Simulation summary

Crystal, System, Functional, Remark, Result
"H/O/TiN(111) with a full O layer on the next-layer N sites and an H:O ratio of 1:3, H sitting on O", "reaction O-H* + Ru(EtCp)2 → O-Ru(EtCp)* + EtCpH (Ru(EtCp)2 = bis(ethylcyclopentadienyl)ruthenium) at a full inhibitor layer of trimethoxy(propyl)silane (bound by Si(nPr)(OMe)3 + H* → SiC5H13O2* + CH4O; 1.8 per nm²), supercell area of 1.62 nm²", rev-vdW-DF2//r2SCAN+rVV10, not checked against measurements, reaction energy (from the separated reactants to the separated products) 1.86 eV
"Si0.5Ge0.5(100)-(2×1), with one H on each dimer atom", "reaction Ge-H* + HfCl4 → Ge-Cl* + HfHCl3, 1.22 nm² cell", r2SCAN+rVV10, not checked against measurements; one random arrangement of the alloy, reaction energy (from the separated reactants to the adsorbed products) 0.53 eV; reaction energy (from the separated reactants to the separated products) 1.35 eV; desorption energy of the gaseous product 0.82 eV
elementary step CH3Cl* + * → CH3* + Cl* on Co(0001), -, r2SCAN+rVV10//rev-vdW-DF2, not checked against measurements, reaction energy (each species adsorbed separately) -2.00 eV
non-crystalline Al2O3 with 7.2 surface OH groups per square nanometer, "reaction [C4H9O3P]H* + MoCl5 → [C4H9O3P]MoCl4* + HCl at a full inhibitor layer of butylphosphonic acid (bound by BuPO3H2 + OH* → PC4H10O3* + H2O; 5.4 per nm²), supercell area of 1.11 nm²", HSE06-D3(BJ)//r2SCAN+rVV10, not checked against measurements; a chelated product may be lower; one patch of a glass that a learned potential made; the reference layer relaxed to a lower form; the slab has a lower form, reaction energy (from the separated reactants to the separated products) 0.36 eV
the reaction star-C4* → CCC* + C* on Si-terminated NbSi2(10-12), star-C4: three bare carbon atoms around a fourth, optB88-vdW//rev-vdW-DF2, not checked against measurements; the surface itself rearranges, reaction energy (each species adsorbed separately) -0.02 eV
non-crystalline HfO2 with 6.7 surface OH groups per square nanometer, "reaction O-H* + Hf(NEtMe)4 → O-Hf(NEtMe)3* + HNEtMe (Hf(NEtMe)4 = tetrakis(ethylmethylamido)hafnium) at a full inhibitor layer of acetic acid (bound by AcOH + OH* → C2H3O2* + H2O; 6.7 per nm²), less one molecule per cell,, supercell area of 1.19 nm²", optB88-vdW//r2SCAN+rVV10, "not checked against measurements; a surface atom is drawn up, over an unknown barrier; one patch of a glass that a learned potential made; the separated products may be too high", reaction energy (from the separated reactants to the separated products) -1.11 eV
the reaction CH3CH2CHC* → CH3CHCHC* + H* on Al/Ir-terminated IrAl(110), -, optB88-vdW//rev-vdW-DF2, not checked against measurements, reaction energy (each species adsorbed separately) 0.16 eV
*SiBrCl2 → *SiBrCl + *Cl on C54-TiSi2(111) (Si-terminated), -, optB88-vdW//rev-vdW-DF2, not checked against measurements, reaction energy (each species adsorbed separately) 0.13 eV
dissociation step *CH3C(CH)N → *CH3CN + *CH on the (110) facet of W, -, optB88-vdW//rev-vdW-DF2, not checked against measurements, reaction energy (each species adsorbed separately) -0.84 eV
clean Mo(110), "reaction MoOF4 → MoOF3* + F* at a full inhibitor layer of butanethiol (bound by BuSH → C4H9S* + ½ H2; 5.9 per nm²), less one molecule per cell,, supercell area of 1.54 nm²", r2SCAN+rVV10, "not checked against measurements; the inhibitors move aside, over an unknown barrier", reaction energy (from the separated reactants to the adsorbed products) -2.94 eV
Rh(cyclo-CH2CHCHCHCHCH)* → Rh* + cyclo-CH2CHCHCHCHCH* on Rh(111), -, rev-vdW-DF2, this method puts whole depositions too far uphill, reaction energy (each species adsorbed separately) -0.04 eV
conversion of HfI2* and H* to HfI* and HI* on the Si-terminated (210) facet of HfSi (unit cell with b < c < a), -, optB88-vdW//rev-vdW-DF2, this method puts whole depositions too far uphill, reaction energy (each species adsorbed separately) 2.33 eV
the reaction CCHCHCHCH(C)O* → CHCHCHC* + CCHO* on Ru(10-11), -, RPBE//rev-vdW-DF2, not checked against measurements, reaction energy (each species adsorbed separately) -0.86 eV
decomposition of chemisorbed or physisorbed CH2OH to surface-bound HCHO and H on Hf/N-terminated HfN(100), -, r2SCAN+rVV10//rev-vdW-DF2, not checked against measurements; the program warned about an electronic state, reaction energy (each species adsorbed separately) -1.13 eV
hydroxylated bixbyite Y2O3(111) with 3.1 bridging OH/nm², "reaction OH* + MeSO3H → O3SMe* + H2O (surface group's replacement), surface supercell of 1.94 nm²", rev-vdW-DF2//r2SCAN+rVV10, not checked against measurements, "reaction energy (from the separated reactants to the separated products, at the best site found) -1.74 eV"
bare Cu(111), "reaction [C2H3O2]* + MoCl5 → Cl* + [C2H3O2]MoCl4* at a full inhibitor layer of acetic acid (bound by AcOH → C2H3O2* + ½ H2; 6.7 per nm²), less one molecule per cell,, 1.48 nm² cell", optB88-vdW//r2SCAN+rVV10, not checked against measurements, reaction energy (from the separated reactants to the adsorbed products) -1.65 eV
the reaction acac* → CH3C(CH)O* + CH3CO* on Al/Rh-terminated RhAl(110), acac: acetylacetonate, rev-vdW-DF2, not checked against measurements, reaction energy (each species adsorbed separately) 0.08 eV
"clean Si(001)-2×1, strained by −1.5% in its plane", "reaction N (adatom) + Si (top layer) → N (top layer) + Si (adatom) (an adatom's exchange into the top layer), 2.29 nm² cell", rev-vdW-DF2//r2SCAN+rVV10, not checked against measurements, "reaction energy 0.33 eV; reaction energy (to the product, at the best site found) 0.17 eV"
"F-terminated Si(100)-(2×1), one F per dimer atom", "etch step (*Si)2GeF2 → the surface without it + GeF2(g) (GeF2 leaving; once the site has reacted with 1 F2; Ge in place of the reacting Si atom), cell area 1.18 nm²", HSE06-D3(BJ)//r2SCAN+rVV10 with a ωB97M-V cluster correction, r2SCAN+rVV10 missed its lab check on desorption, reaction energy (to the separated products) 2.31 eV; desorption energy of the gaseous product 0.43 eV
a-SiC:H with 42 at.% H (modeled as Si40C44H60), "reaction Si-C + H2 → Si-H + H-C of one molecule with one Si-C bond, at one 1.94 Å bond picked for a low transition state, with the attacked Si bonded to 3 C and 1 Si, and the leaving C to 1 H and 3 Si at angles of 105°, 111° and 112° to the bond", PBE0-D3(BJ) on r2SCAN+rVV10 geometries, the same calculation in r2SCAN+rVV10 missed its lab check on reaction energies; the glass is a bond-switching model, "reaction energy (from the free gas and the empty glass, negative if favourable) -0.34 eV"
reaction Mo(N(CH3)2)(NH)* + H* → Mo(NH)* + HN(CH3)2* on Mo/N-terminated β-Mo2N(001), -, r2SCAN+rVV10//rev-vdW-DF2, this method puts whole depositions too far uphill; the program warned about an electronic state, reaction energy (each species adsorbed separately) 1.31 eV
decomposition of chemisorbed or physisorbed CH2NH2 to surface-bound CH2NH and H on Co/Si-terminated CoSi2(110), -, optB88-vdW//rev-vdW-DF2, not checked against measurements, reaction energy (each species adsorbed separately) -0.02 eV
Al(N(CH3)2)(C2H5)2* → Al(C2H5)2* + N(CH3)2* on the Al-terminated Al3Ti(110) surface, -, RPBE//rev-vdW-DF2, this method puts whole depositions too far uphill, reaction energy (each species adsorbed separately) -0.15 eV
vitreous Hf2Si2O5N2, "reaction Si-N + H2O → Si-OH + H-N of one molecule with one Si-N bond, 3-bond average, typical sites", r2SCAN on r2SCAN+rVV10 geometries, the same calculation in r2SCAN+rVV10 missed its lab check on reaction energies; a learned potential made the glass; the search is unsure in glasses with a metal; many such bonds gave no path; at some sites the attacked bond doesn't fully break, "reaction energy (from the free gas and the empty glass, negative if favourable) 0.72 eV"